Crystal  Space group  Functional  Result
TaOs3Be8  P3m1  r2SCAN  interband contribution to ε$_2$ at 3 eV 19; interband contribution to ε$_2$ at 5 eV 11
La3Rh4Ga4  C2/m  r2SCAN  interband contribution to ε$_2$ at 3 eV 12; interband contribution to ε$_2$ at 5 eV 5.9
SrIr2Al5  Immm  r2SCAN  interband contribution to ε$_2$ at 0.5 eV 62; interband contribution to ε$_2$ at 0.75 eV 44; interband contribution to ε$_2$ at 1 eV 32; interband contribution to ε$_2$ at 1.25 eV 28; interband contribution to ε$_2$ at 1.5 eV 20; interband contribution to ε$_2$ at 2 eV 11
BaMgInGa$_2$  No. 119  r2SCAN  interband contribution to ε$_2$ at 3 eV 16; interband contribution to ε$_2$ at 5 eV 5.0
ErAgSi  No. 189  r2SCAN  interband contribution to ε$_2$ at 0.5 eV 23; interband contribution to ε$_2$ at 0.75 eV 15; interband contribution to ε$_2$ at 1 eV 18; interband contribution to ε$_2$ at 1.25 eV 25; interband contribution to ε$_2$ at 1.5 eV 22; interband contribution to ε$_2$ at 2 eV 17
YCu4As2  P42/mnm  r2SCAN  interband contribution to ε$_2$ at 0.5 eV 25; interband contribution to ε$_2$ at 0.75 eV 15; interband contribution to ε$_2$ at 1 eV 9.9; interband contribution to ε$_2$ at 1.25 eV 14; interband contribution to ε$_2$ at 1.5 eV 20; interband contribution to ε$_2$ at 2 eV 18
BaScMgSn2  I-4m2  r2SCAN  interband contribution to ε$_2$ at 0.5 eV 2.8; interband contribution to ε$_2$ at 0.75 eV 9.7; interband contribution to ε$_2$ at 1 eV 22; interband contribution to ε$_2$ at 1.25 eV 18; interband contribution to ε$_2$ at 1.5 eV 15; interband contribution to ε$_2$ at 2 eV 16
Sr$_5$MgZn$_4$  No. 123  r2SCAN  interband contribution to ε$_2$ at 0.5 eV 71; interband contribution to ε$_2$ at 0.75 eV 37; interband contribution to ε$_2$ at 1 eV 17; interband contribution to ε$_2$ at 1.25 eV 10; interband contribution to ε$_2$ at 1.5 eV 10; interband contribution to ε$_2$ at 2 eV 11
La2SbO2  I4/mmm  r2SCAN  interband contribution to ε$_2$ at 3 eV 1.3; interband contribution to ε$_2$ at 5 eV 5.0
ScNb4Mn5  P4/mmm  r2SCAN  interband contribution to ε$_2$ at 3 eV 22; interband contribution to ε$_2$ at 5 eV 13
Ca5Mg  Cmmm  r2SCAN  interband contribution to ε$_2$ at 3 eV 1.7; interband contribution to ε$_2$ at 5 eV 2.9
Y2Au4Zn  C2/m  r2SCAN  interband contribution to ε$_2$ at 0.5 eV 59; interband contribution to ε$_2$ at 0.75 eV 28; interband contribution to ε$_2$ at 1 eV 26; interband contribution to ε$_2$ at 1.25 eV 24; interband contribution to ε$_2$ at 1.5 eV 20; interband contribution to ε$_2$ at 2 eV 20
La$_3$Au$_4$Zn$_2$  No. 38  r2SCAN  interband contribution to ε$_2$ at 0.5 eV 89; interband contribution to ε$_2$ at 0.75 eV 48; interband contribution to ε$_2$ at 1 eV 30; interband contribution to ε$_2$ at 1.25 eV 20; interband contribution to ε$_2$ at 1.5 eV 23; interband contribution to ε$_2$ at 2 eV 15
Ta$_6$Mo$_5$Pd  No. 71  r2SCAN  interband contribution to ε$_2$ at 3 eV 18; interband contribution to ε$_2$ at 5 eV 15
BaLaCoO$_4$  No. 8  r2SCAN+U  interband contribution to ε$_2$ at 3 eV 2.2; interband contribution to ε$_2$ at 5 eV 1.4
Ti$_3$GeCN  No. 164  r2SCAN  interband contribution to ε$_2$ at 0.5 eV 60; interband contribution to ε$_2$ at 0.75 eV 60; interband contribution to ε$_2$ at 1 eV 47; interband contribution to ε$_2$ at 1.25 eV 38; interband contribution to ε$_2$ at 1.5 eV 31; interband contribution to ε$_2$ at 2 eV 19
CaPd$_4$Si$_3$  No. 123  r2SCAN  interband contribution to ε$_2$ at 0.5 eV 62; interband contribution to ε$_2$ at 0.75 eV 53; interband contribution to ε$_2$ at 1 eV 41; interband contribution to ε$_2$ at 1.25 eV 37; interband contribution to ε$_2$ at 1.5 eV 21; interband contribution to ε$_2$ at 2 eV 11
Ag$_9$Zn$_2$In  No. 123  r2SCAN  interband contribution to ε$_2$ at 0.5 eV 94; interband contribution to ε$_2$ at 0.75 eV 31; interband contribution to ε$_2$ at 1 eV 13; interband contribution to ε$_2$ at 1.25 eV 6.8; interband contribution to ε$_2$ at 1.5 eV 6.0; interband contribution to ε$_2$ at 2 eV 7.4
Cr$_2$MnCo  No. 47  r2SCAN  interband contribution to ε$_2$ at 0.5 eV 49; interband contribution to ε$_2$ at 0.75 eV 31; interband contribution to ε$_2$ at 1 eV 21; interband contribution to ε$_2$ at 1.25 eV 18; interband contribution to ε$_2$ at 1.5 eV 22; interband contribution to ε$_2$ at 2 eV 25
SrPdSb  P-6m2  r2SCAN+rVV10  interband contribution to ε$_2$ at 3 eV 8.4; interband contribution to ε$_2$ at 5 eV 5.6
Sr$_2$SnBi$_2$  No. 127  r2SCAN+rVV10  interband contribution to ε$_2$ at 0.5 eV 19; interband contribution to ε$_2$ at 0.75 eV 15; interband contribution to ε$_2$ at 1 eV 18; interband contribution to ε$_2$ at 1.25 eV 20; interband contribution to ε$_2$ at 1.5 eV 21; interband contribution to ε$_2$ at 2 eV 14
Sc$_2$MnGeC  No. 123  r2SCAN  interband contribution to ε$_2$ at 0.5 eV 43; interband contribution to ε$_2$ at 0.75 eV 35; interband contribution to ε$_2$ at 1 eV 31; interband contribution to ε$_2$ at 1.25 eV 30; interband contribution to ε$_2$ at 1.5 eV 18; interband contribution to ε$_2$ at 2 eV 14
YVMnSi$_2$  No. 119  r2SCAN  interband contribution to ε$_2$ at 0.5 eV 27; interband contribution to ε$_2$ at 0.75 eV 24; interband contribution to ε$_2$ at 1 eV 21; interband contribution to ε$_2$ at 1.25 eV 22; interband contribution to ε$_2$ at 1.5 eV 21; interband contribution to ε$_2$ at 2 eV 22
CePdAs  No. 194  r2SCAN  interband contribution to ε$_2$ at 3 eV 12; interband contribution to ε$_2$ at 5 eV 9.1